compound & case & method & remark & 0 K thermochemical threshold energy [eV] \\
\hline
gas-phase electron-impact dissociative ionization MgCl(NiPr$_{2}$) + e⁻ → Cl⁺ + Mg(NiPr$_{2}$) + 2e⁻ & - & r2SCAN-D4//ωB97X-D3(BJ) & not checked against measurements & 17.90 \\
gas-phase dissociative ionization e⁻ + HfI(NMe2)3 → HfI(NMe2)2 + NMe2⁺ (rearranged) + 2 e⁻ & - & PBE0-D3(BJ)//ωB97X-D3(BJ) & not checked against measurements & 10.01 \\
gas-phase dissociative ionization e⁻ + PhNMe2 → Ph + NMe2⁺ (rearranged) + 2 e⁻ & parent molecule: N,N-dimethylaniline & CCSD(T)//ωB97X-D3(BJ) & - & 9.74 \\
gas-phase dissociative electron attachment e⁻ + NbF4(OiPr) → NbF4⁻ + OiPr & - & r2SCAN-D4//ωB97X-D3(BJ) & not checked against measurements & 2.74 \\
gas-phase dissociative ionization e⁻ + MgPhCl → MgPh⁺ + Cl + 2 e⁻ & - & PBE0-D3(BJ)//ωB97X-D3(BJ) & not checked against measurements & 11.35 \\
the gas-phase dissociative electron attachment e⁻ + InBr3(SMe2) → InBr2(SMe2)⁻ + Br & - & CCSD(T)//ωB97X-D3(BJ) & not checked against measurements & 0.49 \\
the gas-phase dissociative ionization e⁻ + Ni(NMe2)2 → Ni(NMe2) + NMe2⁺ (rearranged) + 2 e⁻ & - & CCSD(T)//ωB97X-D3(BJ) & not checked against measurements; a ground state's spin is unsure; spin-contaminated & 8.78 \\
Cr(C$_{6}$H$_{6}$)(CO)⁻ formation from gaseous Cr(C$_{6}$H$_{6}$)(CO)$_{2}$ by electron-induced dipolar dissociation with loss of CO⁺ & - & r2SCAN-D4//ωB97X-D3(BJ) & not checked against measurements; a ground state's spin is unsure & 15.40 \\
gas-phase dissociative ionization e⁻ + VCl3(NHtBu) → VCl2(NHtBu)⁺ + Cl + 2 e⁻ & - & B2GP-PLYP-D3(BJ)//ωB97X-D3(BJ) & not checked against measurements; spin-contaminated & 11.19 \\
gas-phase dissociative ionization e⁻ + CoCp(NMe3) → CoCp⁺ + NMe3 + 2 e⁻ & - & ωB97M-V//ωB97X-D3(BJ) & not checked against measurements & 8.10 \\
gas-phase dissociative ionization e⁻ + As(OH)(OiPr)2 → As(OH)(OiPr) + OiPr⁺ (rearranged) + 2 e⁻ & - & ωB97M-V//ωB97X-D3(BJ) & not checked against measurements & 9.01 \\
gas-phase dissociative ionization e⁻ + SiEt3Cl → SiEt3⁺ + Cl + 2 e⁻ & - & CCSD(T)//ωB97X-D3(BJ) & not checked against measurements & 11.11 \\